Simulation summary

amorphous InGaZnO4 (cooled at 270 K/ps), In atom (with a share of the trapped electrons; neighbours O at 2.16, 2.22, 2.23 and 2.34 Å; nearest metal Zn at 2.61 Å; 1.88 Å from the defect) at an O vacancy holding one H (charge -1; as H on metal; the missing O was bonded to 2 In and 1 Ga; nearest metals Zn at 1.5 Å, In at 1.9 Å, Zn at 2.1 Å, Zn at 2.6 Å and Ga at 3.0 Å) by r²SCAN ΔSCF (remark: not checked against measurements; a learned potential made the glass; metals trap two of the electrons, and in HSE06 such forms are almost never as stable as charge +1; includes a lasting rearrangement of the glass; without the cell's charged background, about 0.2 eV higher per unit of positive charge) -> E$_{B}$(In 3d) − ⟨E$_{B}$(In 3d, defect-free film)⟩ -0.10 eV
cubic diindium trioxide, Al-H pair ($\mathrm{Al_{In}}$–$\mathrm{H_{i}}$), charge +1, on the In site with 6 O at 2.18 Å, atom: In with 6 O at 2.10 to 2.62 Å, 3.4 Å from the defect by PBEsol ΔSCF on r²SCAN geometries (remark: such values missed their lab check, which had only other elements) -> indium 3d core-electron binding energy minus its value at the same site in the defect-free lattice 0.64 eV, ΔE$_{B}$(In 3d) relative to the perfect-crystal In site average 0.65 eV